HSE06 ΔSCF on r2SCAN geometries predicts that Mg on Sc's site next to a vacancy of O in cubic Sc2O3 (Ia-3) (charge -1, on the Sc site with 6 O at 2.12 Å, atom: Sc with 5 O at 2.07 to 2.17 Å, 2.1 Å from the defect) (remark: such values missed their lab check, which had only other elements) has a core-level Sc 2p binding-energy shift (relative to the same site in the perfect crystal) of -1.98 eV and a core-level Sc 2p binding-energy shift (relative to the mean over Sc's sites in the perfect crystal) of -2.01 eV.